DFT results

Crystal & Space group & System & Method & Remark & Result \\
\hline
alpha-cristobalite GeO2 & - & Ir_Ge defect, 1 in every 8 substituted & DFT (r2SCAN) & - & lattice constant a 5.038 Å; lattice constant c 7.583 Å; mean distance from the doped site to its 4 nearest neighbours 1.895 Å; change in volume per atom 6.132 % \\
AuMn4SiC2 & P-6m2 & Si_Au⁰ defect, 32-atom supercell & hybrid DFT (HSE06) & - & density of states within about 0.4 eV of the Fermi level 0.282 states/eV per atom; spin polarisation near the Fermi level 5.89 %; net spin moment of the cell 45.52 μB; largest spin moment on one atom 3.089 μB \\
Mo2O3 & R-3c & - & hybrid DFT (HSE06) & doubtful: it includes the strain energy of another functional's geometry & energy of formation -1.67 eV per atom \\
Ni2Si(010) surface & Pmmn & 7.5 Å thin film & rev-vdW-DF2 & - & density of states within about 0.2 eV of the Fermi level 0.643 states/eV per atom \\
InRh4Mg5 & P4/mmm & V_In⁰ defect, 40-atom supercell & DFT (r2SCAN) & - & mean outward shift of the defect site's first shell of neighbours -0.033 Å; largest shift of a host atom 0.049 Å \\
1T-NbTe2 & P-3m1 & Bi substituting for Nb, 25% Bi & LDA (VWN) & - & density of states within about 0.4 eV of the Fermi level 0.630 states/eV per atom \\
Ca2NiWO6 & P21/c & - & HSEsol & - & calculated band gap 3.95 eV \\
Pt3Ru5 & Cmm2 & Pt_Ru⁰ defect (next to 5 Pt and 7 Ru), 32-atom supercell & DFT (r2SCAN) & - & mean outward shift of the defect site's first shell of neighbours 0.031 Å; largest shift of a host atom 0.041 Å \\
Sc4Pt2CuZn & R-3m & (11-20) surface, 6.9 Å film & MACE-MPA-0 (machine-learned potential) & - & surface energy 1.11 J/m² \\
AlMn2Si & P4/mmm & As_Si defect, 1 in every 8 substituted & DFT (r2SCAN) & - & density of states within about 0.4 eV of the Fermi level 0.735 states/eV per atom; spin polarisation near the Fermi level -78.29 %; net spin moment of the cell 20.73 μB; largest spin moment on one atom 1.444 μB \\
Au3CuNi5 & Imm2 & - & MACE-MPA-0 (machine-learned potential) & - & transverse speed of sound in a polycrystal 2.056 km/s; elastic Debye temperature 288.9 K \\
Zr2Ti4C5 & C2/m & - & DFT (r2SCAN) & - & density of states within about 0.4 eV of the Fermi level 0.466 states/eV per atom \\
CdTl2GeS4(001) surface & I-42m & 9.7 Å thin film & hybrid DFT (HSE06) & - & calculated smallest direct gap 0.472 eV \\
Sn2Rh(101) surface & I4/mcm & 6.4 Å thin film & r2SCAN+SOC & - & density of states within about 0.2 eV of the Fermi level 0.458 states/eV per atom \\
Y2Mg9Sr & R-3m & V_Y⁰ defect, 48-atom supercell, referenced to the pure elements & r2SCAN+SOC & doubtful: it includes the strain energy of another functional's geometry & defect formation energy 2.10 eV \\
Al2Ti5C2N & R-3m & - & HISS & - & density of states within about 0.4 eV of the Fermi level 0.282 states/eV per atom \\